Calculated properties

When Va(O)–W(Hf) in monoclinic hafnium oxide (charge +1, spin 1/2, on the O site with 4 Hf at a mean 2.20 Å, about C1 symmetry, nucleus: W with 6 O at 1.94 to 2.21 Å, part of the defect and with the most spin) is calculated with r²SCAN on HSE06 geometries, the net spin within the atom's Voronoi cell is 0.809 electrons. When N on C's site next to Ti on Si's site in 4H-SiC (P63mc) (4H polytype, charge 0, spin 1/2, on the hexagonal site of C and the quasi-cubic site of Si, about Cs symmetry, nucleus: Si with 4 C at 1.83 to 1.90 Å, 3.11 Å from the atom with the most spin, mean of 2 alike) is calculated with DD-PBE0 on HSE06 geometries, the net spin within the atom's Voronoi cell is 0.009 electrons.